DFT results

* Ru2MnPt3Ni2 [Cmmm, orthorhombic]: LDA net moment 0.31 μB per atom